{"formula": "diamond cubic Si", "case": "substitutional Ag dopant, charge -2, spin 1/2, about C1 symmetry, nucleus: Si with 3 Si at 2.32 to 2.36 Å and 1 Ag at 2.44 Å, with the most spin", "xc": "DD-PBE0 on HSE06 geometries", "Voronoi atomic spin population ρ [electrons]": 0.230}
{"formula": "β-Si₃N₄", "case": "pair made of a B dopant on a Si site and a C dopant on a Si site, charge 0, spin 1/2, about C1 symmetry, nucleus: Si with 4 N at 1.72 to 1.73 Å, 1.72 Å from the atom with the most spin, the higher in isotropic coupling's size of 2 such", "xc": "PBEsol on HSE06 geometries", "Voronoi atomic spin population ρ [electrons]": 0.009}
{"formula": "baddeleyite-type HfO₂", "case": "Ni interstitial, charge -1, spin 1/2, about C1 symmetry, nucleus: Hf with 7 O at 2.10 to 2.29 Å and 1 Ni at 2.61 Å, 2.61 Å from the atom with the most spin", "xc": "r2SCAN on HSE06 geometries", "remark": "this charge is never the stable one", "Voronoi atomic spin population ρ [electrons]": 0.054}
{"formula": "4H-SiC", "case": "Co interstitial, 4H polytype, charge 0, spin 1/2, about Cs symmetry, nucleus: Si with 4 C at 1.86 to 1.98 Å and 1 Co at 2.24 Å, 2.24 Å from the atom with the most spin", "xc": "DD-PBE0 on HSE06 geometries", "remark": "this charge is never the stable one", "Voronoi atomic spin population ρ [electrons]": -0.004}